At the r2SCAN+rVV10 level, the reaction C3H7* → H* + C3H6(g) (β-hydride elimination; the group's β H atom goes to the Si atom that bore the alkyl) at the two atoms of one dimer (Si-C3H7 and Si-H) on otherwise H-terminated Si(001)-(2×1) (slab area 2.36 nm² per cell) shows a saddle-point distance R(H···Si) of the bond formed in the reaction of 1.59 Å, a TS bond length of the scissile C-H bond of 1.99 Å, a transition-state Si-C bond length, shorter of the two bonds broken of 2.14 Å, an interatomic Si-C distance at the TS for the longer of two bonds that break of 2.45 Å and a lower bound on the imaginary barrier frequency ω‡ of 427 1/cm.